DFT results

[PET-OMat-S (machine-learned potential)] FeRhSc (Imma), (001) biaxial strain, ε_∥ = +3%, ε_⊥ = 0: E_strain = 22.28 meV/atom, ⟨σ_∥⟩ (tension positive) = 7.560 GPa
[PBEsol] NbTi2W3N6 (P3m1): V/N = 10 Å3/atom